Computed values

Calculations on Cu2 Pd1 Zr1 (Pmmn) with r2SCAN yield an absorption cross section per unit volume of a small sphere in water from 400 to 700 nm of 12 μm²/μm³ and an absorption cross section per unit volume of a small sphere in water from 700 to 1350 nm of 5.8 μm²/μm³.
Calculations on C2 Pt1 Ti3 (P63/mmc) with r2SCAN yield an absorption cross section per unit volume of a small sphere in water from 400 to 700 nm of 13 μm²/μm³ and an absorption cross section per unit volume of a small sphere in water from 700 to 1350 nm of 5.3 μm²/μm³.
With r2SCAN, we obtain for Au1 Ni1 Pt2 (R-3m) an absorption cross section per unit volume of a small sphere in water from 400 to 700 nm of 16 μm²/μm³ and an absorption cross section per unit volume of a small sphere in water from 700 to 1350 nm of 3.2 μm²/μm³.
With r2SCAN, we obtain for In1 Ir1 La3 (Cmmm) an absorption cross section per unit volume of a small sphere in water from 400 to 700 nm of 17 μm²/μm³ and an absorption cross section per unit volume of a small sphere in water from 700 to 1350 nm of 5.6 μm²/μm³.